With r2SCAN+rVV10, we obtain for a (132) slab of Ba<sub>2</sub>SnSbSe<sub>5</sub> in Cmc2<sub>1</sub> (outermost layer Sn, subsurface Se and, on the other side, outermost layer Se, subsurface BaSb) a mean surface energy of 0.38 J/m² and a mean tensile surface stress averaged over directions of 0.4 N/m.

Calculations on Cr on Li's site in LiH in Fm-3m with r2SCAN with HSE06 band edges yield an emission width at 300 K (hole capture at charge +1) of 0.71 eV.

Calculations on a (201) slab of BaPd<sub>2</sub>Se<sub>4</sub> in P2<sub>1</sub>/m (outermost layer 3 Se, subsurface BaPdSe, from the bulk band edges) with r2SCAN+rVV10 yield an ionization energy of 5.30 eV.

With r2SCAN+rVV10 with HSE06 band edges, we obtain for a tin substitutional on bismuth (Sn<sub>Bi</sub>) in AgBi<sub>2</sub>Se<sub>3</sub>Cl in P2<sub>1</sub>/m (Wyckoff position 2e at (0.19, 0.25, 0.93)) a transition level above valence band (+1/-1) of 0.46 eV and a transition level below conduction band (+1/-1) of 0.64 eV.

With r2SCAN+rVV10 with HSE06 band edges, we obtain for an iron substitutional on germanium (Fe<sub>Ge</sub>) in BaGeSiS<sub>4</sub> in P2<sub>1</sub>/m a unpaired electrons (charge +1) of 5, a unpaired electrons (charge 0) of 4, a unpaired electrons (charge -1) of 3, a unpaired electrons (charge -2) of 0.00 and a unpaired electrons (charge -3) of 1.

With r2SCAN+rVV10 with HSE06 band edges, we obtain for F on Se's site in Mg2HgSe3 in Cc (site 4a at 0.37 0.09 0.12, in the growth that favours it most) a formation energy with Fermi level at valence band top (charge +1) of -0.12 eV and a formation energy with Fermi level at valence band top (charge -1) of 2.95 eV.

Calculations on a nitrogen substitutional on tellurium (N<sub>Te</sub>) in lanthanum oxytelluride (La<sub>2</sub>O<sub>2</sub>Te) in I4/mmm with r2SCAN with HSE06 band edges yield a transition level above valence band (+1/-1) of 1.71 eV and a transition level below conduction band (+1/-1) of 1.07 eV.

With r2SCAN+rVV10, we obtain for a (001) slab of Sr<sub>2</sub>In<sub>3</sub>Bi<sub>3</sub> in Pmmm (outermost layer half a layer of InBi, subsurface In) a work function of 4.48 eV.

Calculations on a gallium antisite on the magnesium site (Ga<sub>Mg</sub>) in Ba<sub>2</sub>MgGa<sub>2</sub>P<sub>4</sub> in C2/m (at the chemical potential limit most favorable to the defect) with r2SCAN with HSE06 band edges yield a formation energy with Fermi level in mid gap of 0.64 eV.

With r2SCAN with HSE06 band edges, we obtain for the sulfur self-interstitial (S<sub>i</sub>) in magnesium scandium sulfide thiospinel (at the chemical potential limit most favorable to the defect) a formation energy with Fermi level in mid gap of 1.34 eV.

Calculations on a lithium substitutional on zinc (Li<sub>Zn</sub>) in ordered ZnSiSb<sub>0.5</sub>As<sub>1.5</sub> in C2 with r2SCAN with HSE06 band edges yield a transition level above valence band (0/-1) of 0.02 eV and a transition level below conduction band (0/-1) of 1.36 eV.

With DD-RSH-CAM, we obtain for the yttrium self-interstitial (Y<sub>i</sub>) in yttrium oxyfluoride (YOF) in P2<sub>1</sub>/c a transition level above valence band (-2/-3) of 8.27 eV and a transition level below conduction band (-2/-3) of 0.34 eV.

Calculations on a fluorine substitutional on oxygen (F<sub>O</sub>) in BaAlNbO<sub>5</sub> in C2/c (at (0.2, 0.43, 0.9), Wyckoff 8f, defect E<sub>form</sub> minimized over allowed chemical potentials) with r2SCAN with HSE06 band edges (remark: further charges may be stable) yield a formation energy with Fermi level at valence band top (charge +1) of -3.26 eV and a formation energy with Fermi level at valence band top (charge 0) of 0.50 eV.

Calculations on a neutral V vacancy in VP2O7 in P21 (V-rich) with r2SCAN+U yield a formation energy of 12.84 eV.

Calculations on an isolated Si solute atom in titanium monoboride (TiB) in Pnma with r²SCAN (remark: it replaces B; with a chemical potential of -1.79 eV for the replaced atom) yield a heat of solution from its element of -0.83 eV.

With r²SCAN, we obtain for a random alloy of Mn3.75Zr1.25Si3 in P63/mcm a mixing energy of 107.8 meV/atom, an interaction parameter of 0.920 eV per shared site, a net spin moment of 1.38 μB/atom, a density of 5.70 g/cm³ and a volume above Vegard's law of 4.1 %.

With RPA+ on HSE06's orbitals, we obtain for Be migration by the interstitial mechanism in SiC (3C, charge +2) (remark: this method missed its lab check) a migration barrier (in all three dimensions) of 2.62 eV.

Calculations on a pair made of hydrogen in an interstitial position and hydrogen in an interstitial position (H<sub>i</sub>–H<sub>i</sub>) in wurtzite aluminum nitride in P6<sub>3</sub>mc with HSE06 yield a binding energy (positive if they attract) (Fermi level at the valence band's top) of -0.28 eV, a binding energy (positive if they attract) (Fermi level at mid-gap) of 0.73 eV, a binding energy (positive if they attract) (Fermi level at the conduction band's bottom) of -0.36 eV and a binding energy (positive if they attract) (between neutral defects) of 3.28 eV.

With r2SCAN with HSE06 band edges, we obtain for an aluminum substitutional on germanium (Al<sub>Ge</sub>) in BeGeP<sub>2</sub> in I-42d (at the chemical potential limit most favorable to the defect) a formation energy with Fermi level at valence band top (charge 0) of 0.93 eV and a formation energy with Fermi level at valence band top (charge -1) of 0.99 eV.

With HSE06, we obtain for a pair made of a phosphorus substitutional on tellurium and a silver substitutional on cadmium (P<sub>Te</sub>–Ag<sub>Cd</sub>) in cubic cadmium telluride a transition level above valence band (-1/-2) of 0.84 eV and a transition level below conduction band (-1/-2) of 0.68 eV.

With r²SCAN, we obtain for a (110) slab of LaPt<sub>4</sub>In in F-43m (outermost layer half a layer of Pt, subsurface LaPt<sub>2</sub>In) a work function of 3.98 eV.

Calculations on a random alloy of Ni2.25Ag0.75Pt in Pm-3m with r²SCAN yield a mixing energy of 121.5 meV/atom, an interaction parameter of 0.864 eV per shared site, a net spin moment of 0.55 μB/atom, a density of 12.85 g/cm³ and a volume above Vegard's law of 1.6 %.

Calculations on a nitrogen substitutional on selenium (N<sub>Se</sub>) in Mg<sub>3</sub>Se<sub>2</sub>S in Cc (site at 0.38 0.25 0.63, multiplicity 4, Wyckoff letter a) with r2SCAN+rVV10 with HSE06 band edges yield an emission width at 300 K (electron capture at charge 0) of 0.47 eV.

With r²SCAN, we obtain for a randomly mixed alloy of Ta<sub>0.25</sub>Mo<sub>0.75</sub> in Im-3m a volume of 16.1 Å³/atom.